RuB2 in Pmmn, +2% uniaxial strain along [001], other dimensions held by MACE-MPA-0 (machine-learned potential) (remark: without LO-TO splitting) => highest zone-center phonon 684 cm-1
LaVMo2 in P2/m, with the lattice vectors of HfVMo2 by DFT-PBEsol => mean distance to the nearest neighbour 2.642 Å, mean distance from the La site to its 14 nearest neighbours 2.948 Å